Calculated properties

compound	space group	case	method	result
Sr2CaIr	Pnma	Co substituting for Ir, 1 in 8	GGA-PBEsol	density of states within about 0.4 eV of the Fermi level 0.611 states/eV per atom
tetragonal AlFe₁₄Si	P4/mmm, no. 123	V_Fe (q = 0) defect (site 1 of 5), supercell of 32 atoms	r2SCAN+rVV10	density of states within about 0.4 eV of the Fermi level 0.578 states/eV per atom; spin polarisation near the Fermi level -36.81 %; net spin moment of the cell 68.91 μB; largest spin moment on one atom 2.810 μB
orthorhombic CuO₂Sr	Cmcm, no. 63	-	vdW-DF3-opt2	density of states within about 0.4 eV of the Fermi level 0.179 states/eV per atom
fluorite-type NiSi₂	-	-	optB88-vdW	density of states within about 0.4 eV of the Fermi level 0.327 states/eV per atom